amorphous Si2N2O with 1.7 NH2, 3.4 OH and 3.4 NH per nm², etch step (*O)Si(OH)3 + H2O(g) → *OH + Si(OH)4(g) (H2O breaking the last Si-O back bond, with a neighbouring group of the surface as the proton's relay; once the site has reacted with 2 H2O), at the Si that starts bonded to O at 1.62, O at 1.63, O at 1.63 and O at 1.68 Å, whose 1.68 Å bond breaks, 1.18 nm² cell
functional: r²SCAN+rVV10
remark: its edge-sharing tetrahedra may be unusually reactive; one patch of a glass that a learned potential made; one site of one small amorphous model; the product has a lower form; the surface is metastable, as it has a lower form
zero-point correction to the reaction energy (from the separated reactants to the separated products): -0.05 eV

beta-Ga2O3 (C2/m), Sr on Ga's site, charge +1, spin 1, on the Ga site with 6 O at a mean 2.00 Å, about Cs symmetry, nucleus: O with 3 Ga at 1.87 to 2.08 Å, 2.36 Å from the atom with the most spin, mean of 2 alike
functional: PBEsol on HSE06 geometries
remark: a lower, rearranged state exists
isotropic ¹⁷O hyperfine coupling a: -23.5 MHz
axial ¹⁷O hyperfine coupling b (A∥ = a + 2b): -26.2 MHz
net spin on the atom (in its Voronoi cell): 0.337 electrons

near-interface V_O–H complex for Al-doped HfO2/SiO2 on Si(001), 0.5 Å into the amorphous SiO2 from interface 2, the first interface of SiO2 with HfO2
functional: DFT (r2SCAN)
remark: one site in one model; includes a wider rearrangement of the stack; not checked against measurements
passivation reaction energy (negative if exothermic) exchanging atoms with H2 molecules (Fermi level at mid-gap of Si): -0.03 eV

elementary step SiCl(CH3)3* + * → SiCl(CH3)2* + CH3* on Cu(111)
functional: harmonic transition-state theory on RPBE//rev-vdW-DF2
remark: a lower path, on which other bonds change too, may exist; only an estimate, as no saddle converged
log10 of the backward rate constant in s⁻¹ (300 °C, per site at unit coverages): 2.8
log10 of the reaction probability per collision from the gas (300 °C): -25.6

amorphous form of In2O3, O atom (bonded to 3 In; 3.75 Å from the defect) at an O vacancy holding one H (charge +1; as H on metal; the missing O was bonded to 4 In; nearest metals In at 2.0 Å, In at 2.3 Å, In at 2.4 Å, In at 2.8 Å and In at 4.0 Å)
functional: LAK on r²SCAN geometries
remark: such values missed their lab check; a learned potential made the glass
quadrupole coupling C_Q of ¹⁷O: 5.25 MHz

the product complex of the gas-phase ligand exchange Ta(CH3O)5 + Zn(C2H5)2 → Ta(C2H5)(CH3O)4 + Zn(C2H5)(CH3O), singlet
functional: ωB97X-D3(BJ)
entropy at 298 K and 1 bar relative to the separated reactants: -210.2 J/(mol K)
O-Zn distance (shorter additional bond between the two reactants): 2.08 Å
O-Zn Mayer bond order (shorter additional bond between the two reactants): 0.29
O-Zn distance (longer additional bond between the two reactants): 2.10 Å
O-Zn Mayer bond order (longer additional bond between the two reactants): 0.28
total Hirshfeld charge on the first reactant's atoms: -0.02 e

diffusion of Ta along the Σ3 (111) symmetric tilt grain boundary with a [1-10] tilt axis in bcc Mo
functional: DFT (r2SCAN)
remark: this method missed its lab check
migration barrier of the pair of substitutional Ta and a vacancy on Mo sites (along [1-10]): 1.43 eV
migration barrier of the pair of substitutional Ta and a vacancy on Mo sites (along [11-2]): 1.43 eV
migration barrier of the Ta interstitial or interstitialcy (along [1-10]): 2.15 eV
migration barrier of the Ta interstitial or interstitialcy (along [11-2]): 2.15 eV

α-cristobalite SiO2(101) with 4.9 single silanols per nm², then modified (added HF: 0.6 per nm²), recoil ejection of SiF from the surface, kick along the outward normal to the group SiF as a whole, which has 3 Si-O bonds to the surface and whose Si lies 3.13 Å below the highest atom, 1.63 nm² cell at 0 K, one trajectory after a recoil of 27.94 eV
functional: r²SCAN molecular dynamics
gain in potential energy (at 5.08 fs): 2.95 eV
gain in potential energy (at 10.34 fs): 7.88 eV
gain in potential energy (at 16.95 fs): 11.91 eV
gain in potential energy (at 24.15 fs): 13.97 eV
gain in potential energy (at 32.2 fs): 15.61 eV
gain in potential energy (at 41.64 fs): 17.20 eV

La_Zr substitution in the TiN(001)/amorphous ZrO2/TiN(001) sandwich containing 5.2 extra O per nm², 2.7 Å from the outermost atomic plane of the electrode at interface 1, coordinated by 1 N and 6 O, 8.6×10¹³ cm⁻²
functional: hybrid DFT (HSE06)
remark: one site in one model; only its sign was checked against measurements
shift of the electron barrier (positive if the effective work function rises): 0.06 eV

shorted metal-ferroelectric-metal structure of Pca2_1 ZrO2(001) with W(110) as top and bottom electrodes, 8 cation planes thick, bcc W strained to fit the film, abrupt single-domain model, polarization counted from cubic fluorite, with 1/2 O added for each outermost cation at its top interface, polarized toward the top interface
functional: PBEsol on r²SCAN+rVV10 geometries
remark: not checked against measurements
shift of the top interface's electron barrier from the stoichiometric interface's: -0.60 eV

amorphous HfSiO4 network, reaction Hf-O + HBr → Hf-Br + H-O of one molecule with one Hf-O bond, product, from one representative scissile bond (2.17 Å) with the attacked Hf centre bound to 6 O and the leaving-group O bound to 3 Hf at 104° and 121° to the scissile bond
functional: r²SCAN+rVV10
remark: a learned potential made the glass; other bonds change too; the molecule falls apart with no barrier
Bader charge of the attacked Hf: 2.64 e
Bader charge of the leaving O: -1.35 e
Bader charge of the molecule's Br: -0.62 e
Bader charge of the transferred H: 0.59 e

self-standing graphene sheet, one impact of a neutral 15 eV Ar atom, 0° incidence, aimed 0.1 Å from the midpoint of the widest opening between the uppermost atoms, line of flight 1.32 Å from a top-layer C atom and 1.36 Å from a second top-layer C atom, T_slab = 0 K, at the force maximum on the projectile
functional: r²SCAN+rVV10 on r²SCAN geometries
remark: not checked against measurements; one trajectory, not a mean
potential energy (relative to the slab at rest and the projectile far away): 9.57 eV

clean Ir(111), C atom (bonded to 3 H and Si; one of 3 alike) of intact adsorbed SiMe3(OH), surface coverage 0.98 nm⁻²
functional: r²SCAN+rVV10
shortest bond length C-H: 1.09 Å
longest bond length C-H: 1.10 Å
bond length C-Si: 1.85 Å
height above the adsorbate-free surface's top heavy atom: 3.5 Å

wurtzite-structure AlN containing 4.17 at.% lithium and 4.17 at.% phosphorus relative to total cations, no applied stress, one quasirandom Al44Li2P2N48 supercell, single-domain homogeneous reversal by way of the h-BN-type structure
functional: DFT (PBEsol)
remark: the same calculation in r2SCAN+rVV10 missed its lab check; real films switch at far lower fields
intrinsic coercive field from the path's steepest slope (forward): 26.6 MV/cm
intrinsic coercive field from the path's steepest slope (backward): 26.4 MV/cm

N dangling bond with three Ga back bonds close to the interface of HfO2 on (0001) GaN, 1.2 Å into the GaN from interface 2, the N face, (000-1), of GaN against HfO2, total charge +1, reaction: among the atoms of N-H + H on an anion, a step that breaks N-H and O-H and forms N-H and O-H
functional: HISS
remark: one path at one site in one model; a more direct path may be much lower; not checked against measurements
forward barrier: 1.43 eV
reverse barrier: 1.44 eV

hexagonal gallium nitride, V_Ga-Ge_Ga associate, spin state with total moment 3 μB for defect charge +1 and 2 μB for defect charge 0
functional: hybrid DFT (HSE06)
remark: the spin is unsure
transition level above valence band (+1/0): 0.97 eV
transition level below conduction band (+1/0): 2.25 eV

chlorine substituting for oxygen in amorphous indium gallium zinc oxide (In:Ga:Zn = 1:2:1), on O site, pre-defect bond distances to Ga/Zn/In = 1.85/1.94/2.27 Å
functional: HISS
remark: a learned potential made the glass; not checked against measurements; one site in one model
Fermi level, counted upwards from the conduction band minimum, at which the ion takes two electrons and parts into a neutral O vacancy and a distant ion (charge +1): 0.04 eV

tantalum phosphide (TaP) (#109), freestanding (001) thin film (t = 0.57 nm), 4 atomic layers thick, inequivalent surfaces, Ta-terminated top covered by an ordered oxygen overlayer at 9 atoms nm⁻², T = 300 K, current ∥ the less conductive in-plane ⟨100⟩ axis
functional: RPBE on rescaled r²SCAN geometries
remark: not checked against measurements
ballistic conductance per width: 2.91 G₀/nm
ballistic conductance per cross-sectional area: 0.393 ×10¹⁵ S/m²
ratio to the bulk's ballistic conductance per area: 7.78
ratio to the bulk's conductivity (at the same constant relaxation time): 6.86

H-terminated Si(100)-(2×1) (one H per dimer atom), etch step H2O2(g) → H2O (near the surface, with no covalent bond to it) + O (on the site's neighbour Si and a further Si), with the surface's Si-Si and As-Si parted (the first reaction of H2O2 near the Si-Si back bond of (*Si)2(*SiH)SiH; doped with As; As in place of a subsurface Si, two bonds from the site), periodic slab with a lateral area of 1.18 nm²
functional: HSE06-D3(BJ)//r²SCAN+rVV10
remark: r2SCAN+rVV10 missed its lab check on barriers; a state is metallic, and so sensitive to the k-mesh; another bond may react more easily; for very heavy doping, and the dopant's effect is uncertain by about 0.1 eV; its electronic state is in doubt
activation barrier (from the adsorbed state): 0.46 eV
transition-state energy (relative to the separated reactants): 0.17 eV
reverse barrier: 4.11 eV
overall barrier (largest rise from any state to a later one): 0.46 eV

Al(N(CH3)2)(C2H5)2 adsorbate on the Al-terminated ZrAl3(110) surface (D0₂₃ structure)
functional: rev-vdW-DF2
remark: some starts fell apart, so it may be short-lived
shortest bond from adsorbate Al to surface Al: 2.62 Å
shortest bond from adsorbate Al to surface Zr: 3.02 Å
shortest bond from adsorbate C to surface Al: 2.17 Å
shortest bond from adsorbate N to surface Al: 1.99 Å
longest Al-C bond length within the adsorbate: 2.33 Å
longest C-C bond length within the adsorbate: 1.54 Å

Mg-doped rocksalt AlN with 18.8% cation substitution and charge-compensating vacancies on 6.25% of the nitrogen sites, cell and ions relaxed to zero stress, single Al39Mg9N45 SQS cell
functional: r²SCAN+rVV10
effective coordination number of Al: 5.4
mean bond length of Al: 2.008 Å
effective coordination number of Mg: 5.5
mean bond length of Mg: 2.114 Å
effective coordination number of N: 5.6
mean bond length of N: 2.021 Å

Ta2O5 (amorphous, 4.7 surface OH per nm²), surface O atom (bonded to Ta, and to Si of the adsorbate; accepting an H bond from O; 1.1 Å below the adsorbate-free surface's top heavy atom) beside reacted SiH2Cl2 (split into ClH2Si (on O) and Cl (on Ta)), surface coverage 0.79 nm⁻²
functional: HSE06 ΔSCF on r²SCAN+rVV10 geometries
remark: its lab check passed, but had no case like this; one small patch, and a learned potential made the glass; the surface is metastable, as it has a lower form; other products may be lower
core-level O 1s binding energy (from the vacuum level of the adsorbate-free surface, calibrated to one measured line): 535.75 eV
core-level O 1s binding-energy shift (relative to the substrate's own line): 0.44 eV

Ni2Al3 (#164), vacancy-mediated migration of Si, Ni-site substitutional–vacancy pair, vacancy also on the Ni site
functional: PBEsol on r²SCAN geometries
remark: the same calculation in r2SCAN missed its lab check; the whole cell distorts, so it may depend on the cell's size; an upper bound
activation energy of diffusion at a fixed vacancy concentration: 2.54 eV

the aqueous cleavage of the Si-Cl bond of Si(SiH3)3-Cl (a cluster model of silicon after a halogen's etch) by H3PO4, 3 further explicit waters, etchant at 1 mol/L, associative path
functional: B3LYP-D4/C-PCM
remark: this method missed its lab check; rough, as its top isn't a saddle
Gibbs energy rise at 25 °C (between the two points that set ωB97M-V's barrier): 58.8 kJ/mol

luzonite Ga3AlAs4 (#215), Au_Al center, ordered alloy
functional: DD-RSH-CAM
emission width at 300 K (electron capture at charge -1): 0.23 eV

stepped Ru(10-15) with one top-plane Ru atom replaced by Rh
functional: rev-vdW-DF2
height of Rh above the clean surface's top atoms: 0.06 Å
displacement of Rh from the lattice site: 0.06 Å
distance from Rh to the nearest Ru: 2.56 Å
Bader charge of Rh: -0.23 e
largest displacement of a host atom: 0.03 Å

Pca2_1 Hf0.5Zr0.5O2(001) ferroelectric capacitor with RuAl(110) top and bottom electrodes in short circuit, 8 cation planes thick, ordered alloy, CsCl-type RuAl strained to fit the film, abrupt single-domain model, polarization counted from cubic fluorite, with 1/2 O added and 1/2 H added for each outermost cation at its top interface, polarized away from the top interface
functional: r²SCAN+rVV10
remark: not checked against measurements
shift of the top interface's electron barrier from the stoichiometric interface's: -0.02 eV

bare m-HfO2(001) surface, N atom (in C3H10NSi; bonded to H and Si, and to 2 Hf of the surface) of reacted SiMe3(NHSiMe3) (split into C3H10NSi (on Hf) and C3H9Si (on O)), surface coverage 0.95 nm⁻²
functional: PBEsol ΔSCF on r²SCAN+rVV10 geometries
remark: its lab check passed, but had no case like this; the surface is metastable, as it has a lower form; other products may be lower
core-level N 1s binding energy (from the vacuum level of the adsorbate-free surface, calibrated to one measured line): 402.86 eV

Si0.5Ge0.5(100)-(2×1), with one F on each dimer atom, etch step (*Ge)GeF3 → *GeF + GeF2(g) (GeF2 leaving; once the site has reacted with 2 F2), 1.22 nm² cell
functional: rev-vdW-DF2//r²SCAN+rVV10
remark: not checked against measurements; one random arrangement of the alloy; other bonds change too
reaction energy (to the adsorbed products, before desorption): 0.41 eV

β-Si3N4(0001) with 6.0 NH2/nm² and 6.0 NH/nm², band of the C-C stretch of CH bonded to two C and Ru (mixed with the bend of CH bonded to two C and Ru; the higher in wavenumber of 2 such; 2 modes per cell) at the reacting site after the step N-H* + RuCp2 → N-Ru(C5H5)* + CpH, lateral cell size 1.5 nm²
functional: DFT (PBEsol)
remark: not checked against measurements; the product may have lower forms
infrared intensity (per cell, field normal to the surface): 1.4 km/mol

ruthenium monosilicide (RuSi) (#221), pure shear stress on the (110) plane in the [1-11] direction
functional: DFT (PBEsol)
remark: not checked against measurements; in r2SCAN an instability sets in before the peak
engineering shear strain at the peak stress: 19.7 %

LaCl3 (10-10) surface, reaction La* + 3 Cl* + 3 Hdmae(g) → La vacancy + La(dmae)3(g) + 3 HCl(g) (dmae = 2-dimethylaminoethoxide) at a top La atom (originally bonded to 8 Cl), lateral cell area of 1.96 nm²
functional: ωB97M-V//r²SCAN+rVV10
remark: r2SCAN+rVV10 missed its lab check on which materials etch
overall reaction energy per atom removed: 5.78 eV